With DD-PBE0 on HSE06 geometries, we obtain for Mg on Si's site next to a vacancy of N in beta-Si3N4 (P63/m) (charge -2, spin 1/2, on the N site with 3 Si at a mean 1.73 Å, about Cs symmetry, nucleus: N with 3 Si at 1.72 to 1.77 Å, 3.59 Å from the atom with the most spin, mean of 2 alike) an isotropic part of the nitrogen-14 hyperfine tensor of 10.1 MHz, a ¹⁴N anisotropic hyperfine constant b (A∥ = a + 2b) of 0.86 MHz, an e²Qq/h (¹⁴N) of -2.30 MHz and a local spin population from Voronoi analysis of 0.017 electrons.
Calculations on the Li_Ga defect in hexagonal gallium nitride (charge -1, spin 1/2, about C3v symmetry, nucleus: N with 3 Ga at 1.88 to 1.90 Å and 1 Li at 1.96 Å, 3.44 Å from the atom with the most spin, mean of 3 alike) with DFT-HSE06 yield an isotropic part of the nitrogen-14 hyperfine tensor of 1.95 MHz, a ¹⁴N anisotropic hyperfine constant b (A∥ = a + 2b) of 1.24 MHz, an e²Qq/h (¹⁴N) of -2.03 MHz, a η of 0.14, a local spin population from Voronoi analysis of 0.021 electrons and a s-orbital spin population in the atom's PAW sphere of 0.001 electrons.
Calculations on the N_i defect in wurtzite aluminum nitride (P63mc, #186) (charge +2, spin 1/2, about C1 symmetry, nucleus: N with 1 N at 1.19 Å and 2 Al at 1.95 to 1.99 Å, part of the defect, 1.19 Å from the atom with the most spin) with DFT-HSE06 yield an isotropic part of the nitrogen-14 hyperfine tensor of 0.87 MHz, a ¹⁴N anisotropic hyperfine constant b (A∥ = a + 2b) of 17.4 MHz, an e²Qq/h (¹⁴N) of 5.23 MHz, a η of 0.23, a local spin population from Voronoi analysis of 0.264 electrons and a s-orbital spin population in the atom's PAW sphere of 0.003 electrons.
With r²SCAN on HSE06 geometries, we obtain for Va_N-Va_Si in sinoite (disilicon dinitride oxide) (charge +1, spin 1, about C1 symmetry, nucleus: N with 1 N at 1.40 Å and 2 Si at 1.82 to 1.95 Å, 5.05 Å from the atom with the most spin) (remark: in a test radical the isotropic part was over 25% off the all-electron value) an isotropic part of the nitrogen-14 hyperfine tensor of 15.9 MHz and a ¹⁴N anisotropic hyperfine constant b (A∥ = a + 2b) of 12.3 MHz.